Simulation summary

[DD-PBE0 on HSE06 geometries] aluminum nitride, nitrogen antisite on the aluminum site, charge +3, spin 1/2, about Cs symmetry, nucleus: N with 3 Al at 1.88 to 1.91 Å, with the most spin: isotropic ¹⁴N hfcc = 23.4 MHz, ¹⁴N dipolar HFCC A_dip (A∥ = A_iso + 2A_dip) = 37.8 MHz, ¹⁴N NQCC = 5.82 MHz, net unpaired spin inside the atomic Voronoi polyhedron = 0.839 electrons
[r²SCAN on HSE06 geometries] beta-silicon nitride, platinum dopant on a silicon site, charge +1, spin 1/2, about Cs symmetry, nucleus: N with 2 Si at 1.74 Å and 1 Pt at 1.84 Å, 1.84 Å from the atom with the most spin (remark: in a test radical the isotropic part was over 25% off the all-electron value): isotropic ¹⁴N hfcc = 13.0 MHz, ¹⁴N dipolar HFCC A_dip (A∥ = A_iso + 2A_dip) = 7.54 MHz
[r²SCAN on HSE06 geometries] gallium(III) nitride, interstitial cobalt, charge +1, spin 1, about C3v symmetry, nucleus: N with 4 Ga at 1.96 to 2.00 Å, 2.41 Å from the atom with the most spin, mean of 3 alike (remark: in a test radical the isotropic part was over 25% off the all-electron value): isotropic ¹⁴N hfcc = 10.3 MHz, ¹⁴N dipolar HFCC A_dip (A∥ = A_iso + 2A_dip) = 1.24 MHz
[hybrid DFT (HSE06)] sinoite (disilicon dinitride oxide), nitrogen antisite on the oxygen site, charge 0, spin 1/2, about Cs symmetry, nucleus: N with 3 Si at 1.72 Å, 2.65 Å from the atom with the most spin, mean of 2 alike: isotropic ¹⁴N hfcc = 8.57 MHz, ¹⁴N dipolar HFCC A_dip (A∥ = A_iso + 2A_dip) = 2.96 MHz, ¹⁴N NQCC = -1.93 MHz, EFG asymmetry parameter η = 0.07, net unpaired spin inside the atomic Voronoi polyhedron = 0.051 electrons, site-projected net spin of s character (PAW sphere) = 0.004 electrons